Calculated properties

We ran r2SCAN on YRu4P12 [Im-3] and found that its EPC constant λ is 0.64, its partial λ of the lowest three phonon branches relative to λ<sub>tot</sub> is 12 %, its superconducting T<sub>c</sub> is 5.0 K, its superconducting critical temperature T<sub>c</sub> (anisotropic calculation) is 5.8 K, its Tc (McMillan) is 5.6 K and its T<sub>c</sub>^AD is 5.8 K. Experiment gives it a superconducting temperature of 8.5 K (filled skutterudite, approximate).

We ran r2SCAN on spinel S<sub>4</sub>Sc<sub>2</sub>Zn and found that its heat capacity per unit mass at constant volume and 298 K is 0.554 J/(g K).